Simulation summary

* WIrO4 [Cmmm], (100) surface, 9.8 Å film: r2SCAN density of states within about 0.2 eV of the Fermi level 0.587 states/eV per atom
* tetragonal hafnium germanide Hf3Ge2 [P4/mbm]: PBEsol density of states within about 0.2 eV of the Fermi level 0.681 states/eV per atom
* hcp copper(0001) slab [P6_3/mmc], t_film = 16.6 Å: SCAN density of states within about 0.2 eV of the Fermi level 0.321 states/eV per atom
* delafossite PdCoO2: PBE (remark: doubtful) density of states within about 0.2 eV of the Fermi level 0.155 states/eV per atom
* orthorhombic dicobalt phosphide(010) slab, t_film = 6.9 Å: PBEsol density of states within about 0.2 eV of the Fermi level 1.206 states/eV per atom
* hafnium(IV) carbide (HfC), slab cut parallel to the (001) plane, about 12 Å thick, with niobium in place of the outermost hafnium: PBE density of states within about 0.2 eV of the Fermi level 0.168 states/eV per atom
* alpha-Bi2Pd(001) slab [C2/m], t_film = 11.2 Å: PBE density of states within about 0.2 eV of the Fermi level 0.499 states/eV per atom
* orthorhombic tantalum chromium silicide Ta2CrSi6 [C222]: PBEsol density of states within about 0.2 eV of the Fermi level 0.393 states/eV per atom
* HfZrN2 [C2/m], (010) surface, 4.8 Å film: PBE density of states within about 0.2 eV of the Fermi level 0.653 states/eV per atom
* ζ-Nb4C3: PBEsol density of states within about 0.2 eV of the Fermi level 0.388 states/eV per atom
* RuIrSi4 [R-3m], (11-20) surface, 6.0 Å film: LDA density of states within about 0.2 eV of the Fermi level 0.452 states/eV per atom
* face-centered tetragonal indium metal(001) slab, t_film = 13.6 Å: WC+SOC density of states within about 0.2 eV of the Fermi level 0.445 states/eV per atom